Computed values

## O vacancy in the vicinity of the a-InGaZnO$_4$/a-HfO$_2$ interface, 5.6 Å into the amorphous HfO2 from interface 2, total charge +2, reaction: H in the O vacancy + H on a nearby anion → the vacancy + H2
HSE06 results
remark: one path at one site in one model; the H2 is bound to the site; an end point may not be fully relaxed; may include a change elsewhere in the stack; more than one step, with one saddle converged; the path dips below its end; not checked against measurements
reverse reaction barrier: 0.70 eV

## amorphous indium gallium zinc oxide with an atomic ratio of In:Ga:Zn = 1:3:2, Ga atom (bonded to 4 O; 3.24 Å from the defect) at an O vacancy holding one H (charge -1; as H on metal; the missing O was bonded to 1 In, 1 Ga and 1 Zn; nearest metals Zn at 1.5 Å, Ga at 1.6 Å, In at 2.4 Å, Ga at 3.1 Å and Zn at 3.3 Å)
r2SCAN results
remark: such values missed their lab check; a learned potential made the glass; the structure isn't a minimum in HSE06; metals trap two of the electrons, and in HSE06 such forms are almost never as stable as charge +1
⁷¹Ga QCC (C_Q): -19.8 MHz
quadrupolar asymmetry parameter η$_Q$: 0.71

## the gas-phase dissociative electron attachment e⁻ + SnCl2(NMe3) → SnCl(NMe3)⁻ (as loosely held pieces) + Cl
r2SCAN-D4//ωB97X-D3(BJ) results
remark: not checked against measurements
thermodynamic energy threshold E$_{thr}$ at 0 K: 3.47 eV

## pristine Rh(111), Cl atom (bonded to 3 Rh of the surface; one of 2 alike) of the adsorbed product of the step MoO2Cl* → MoO2* + Cl* (earlier: MoO2Cl2 dissociates at its bond to Cl), 1.01 nm⁻² coverage
RPBE ΔSCF on r2SCAN+rVV10 geometries results
remark: its lab check passed, but had no case like this; the product may have lower forms
Cl 2p3/2 core-level binding energy (CLBE, Fermi-level reference, aligned to one measured peak): 198.62 eV

## gas-phase reaction TiCl4(py) → TiCl4 + pyridine, py: pyridine
PBE0-D3(BJ) results
Ti-N internuclear distance to the outgoing ligand in the undissociated reactant: 2.341 angstrom
total bond order to the leaving ligand (Wiberg-Mayer analysis): 0.29
relaxed force constant of the bond that breaks: 63 N/m
net Bader charge on the leaving group in the reactant: 0.09 e
unrelaxed electronic dissociation energy: 118 kJ mol⁻¹

## dissociation of gaseous TiF$_3$Cl⁺ into TiF$_3$ and Cl⁺
ωB97M-V//ωB97X-D3(BJ) results
remark: not checked against measurements
energy change on dissociation at 0 K: 4.83 eV

## o-HfO$_2$ (Pca2$_1$), H$_\text{i}$-H$_\text{i}$, energetically preferred configuration in each charge state
HSE06 results
remark: the pair may not be bound; not checked against measurements
change in defect formation energy at -1.5% volumetric strain under hydrostatic deformation, charge state +2, Fermi level at the VBM: 79 meV
change in defect formation energy at +1.5% volumetric strain under hydrostatic deformation, charge state +2, Fermi level at the VBM: -88 meV
change in defect formation energy at -2% biaxial strain in the (001) plane for charge state +2, with the Fermi level at the VBM: 179 meV
change in defect formation energy at +2% biaxial strain in the (001) plane for charge state +2, with the Fermi level at the VBM: -146 meV
change in defect formation energy at -1% strain under uniaxial stress along [100], charge state +2, Fermi level at the VBM: 72 meV
change in defect formation energy at +1% strain under uniaxial stress along [100], charge state +2, Fermi level at the VBM: -68 meV

## 4H-SiC (P6$_3$mc), Ni$_\text{Si}$, polytype 4H, Si h-site, defect charge -1, spin 2S = 3, no carrier-phonon scattering, N$_{def}$ = 1×10²⁰ cm⁻³
HSE06 (partly with r2SCAN force constants) + T-matrix and Boltzmann transport results
remark: the same calculation in r2SCAN missed its lab check on dopants that give free carriers; the defect's scattering is probably a little low; leaves out scattering by the defect's spin or reorientation; from a small supercell, whose images affect the defect strongly
κ$_L$ (⊥ c, 300 K): 244 W/m-K
κ$_L$ ∥ c at 300 K: 215 W/m-K

## diamond cubic Si, B$_\text{Si}$-Fe$_\text{i}$, charge 0, spin 3/2, about C3v symmetry, nucleus: Si with 1 B at 2.07 Å and 3 Si at 2.39 Å, 4.33 Å from the atom with the most spin
r2SCAN on HSE06 geometries results
atomic spin population (Voronoi partitioning): 0.021 electrons

## single interstitial B atom in a-Ti$_{37}$Al$_{27}$C$_{36}$, optimized from starting points in the largest free-volume pockets, avg. over sites
r2SCAN results
remark: this method missed its lab check; a learned potential made the glass; the glass settled further at some sites; single hops understate the barrier to diffusion
energy barrier of the most facile single hop: 1.17 eV
E$_{sol}$ at the saddle point of the easiest hop, referenced to bulk B: 1.19 eV

## clean Mo(110) compared with amorphous SiO$_2$ with an OH density of 4.1 nm⁻², initial uptake of tricarbonyl(trimethylenemethane)ruthenium after the inhibitor aniline (100 Pa; a full layer wherever it stays), precursor supplied at 10 Pa
transition-state theory on rev-vdW-DF2//r2SCAN+rVV10 (no better than guessing on published processes) results
remark: this method missed its lab check on sticking probabilities; first steps on ideal surfaces, not a film's selectivity; one patch of a glass that a learned potential made; the limits are for a further step that takes 1 s or no time; the reference surface relaxed to a lower form; the slab has a lower form; this approach missed its lab check on selectivity; uptake on Mo(110) is rough
lower limit of log10 of the uptake-rate ratio Mo(110)/SiO$_2$ at 150 °C: -9.7
lower limit of log10 of the uptake-rate ratio Mo(110)/SiO$_2$ at 250 °C: -10.7
lower limit of log10 of the uptake-rate ratio Mo(110)/SiO$_2$ at 350 °C: -11.2
upper limit of the common logarithm of the uptake rate on Mo(110) divided by that on SiO$_2$, 150 °C: -7.1
upper limit of the common logarithm of the uptake rate on Mo(110) divided by that on SiO$_2$, 250 °C: -3.8
upper limit of the common logarithm of the uptake rate on Mo(110) divided by that on SiO$_2$, 350 °C: -1.3

## H$_3$PO$_4$-induced Si–O scission in the SiH(SiH$_3$)$_2$-OH cluster model of silicon under aqueous conditions, direct reaction in 1 M etchant without forming an adduct, 3 extra explicit solvent waters
r2SCAN-D4/SMD//B3LYP-D4 results
remark: this method missed its lab check; the change with temperature is unreliable
per-bond log10 TST rate (rate in s⁻¹) for 1 M etchant at T = 80 °C: 2.8
per-bond log10 TST rate (rate in s⁻¹) for 1 M etchant at T = 160 °C: 2.8

## a-SiO$_2$ with an OH site density of 4.1 sites/nm², reaction [C2H3O2]* + Mo(NMe2)4 → NMe2* + [C2H3O2]Mo(NMe2)3 (Mo(NMe2)4 = tetrakis(dimethylamido)molybdenum) at a full inhibitor layer of acetic acid (bound by AcOH + OH* → C2H3O2* + H2O; 3.4 per nm²), A = 1.45 nm² per cell
rev-vdW-DF2//r2SCAN+rVV10 results
remark: not checked against measurements; one patch of a glass that a learned potential made; the slab has a lower form
ΔE$_{rxn}$ (separated reactants → adsorbed products): -0.79 eV
reaction energy including product desorption, relative to the separated reactants: 0.03 eV

## Ce-doped tetragonal Hf$_{0.5}$Zr$_{0.5}$O$_2$ (P42/nmc) with 6.25% of the cation sites substituted, epitaxial constraint: polar phase (111), biaxial strain +1%, orientation of lowest energy for this phase, 1 SQS, Hf$_{15}$Zr$_{15}$Ce$_2$O$_{64}$
r2SCAN+rVV10 results
remark: not checked against measurements
direction-averaged optical permittivity: 5.06

## AlHF$_2$/Mo(110)
r2SCAN+rVV10//rev-vdW-DF2 results
remark: the same calculation in rev-vdW-DF2 missed its lab check on binding energies; a bond is so stretched that an adsorbate may be little more than its pieces
harmonic free energy of adsorption at 10 Pa and 200 °C: -1.58 eV
harmonic free energy of adsorption at 10 Pa and 300 °C: -1.33 eV
harmonic free energy of adsorption at 10 Pa and 400 °C: -1.09 eV

## amorphous form of InGaZnO$_4$, O atom (bonded to 1 In, 1 Ga and 2 Zn; to 1 In, 1 Ga and 1 Zn without the defect; 3.44 Å from the defect) at an O vacancy (charge 0; the missing O was bonded to 3 In and 1 Zn; nearest metals Zn at 1.6 Å, In at 2.0 Å, In at 2.3 Å, In at 2.5 Å and Zn at 3.0 Å)
HSE06 on r2SCAN geometries results
remark: such values missed their lab check; a learned potential made the glass
¹⁷O quadrupole coupling constant (C_Q): 3.30 MHz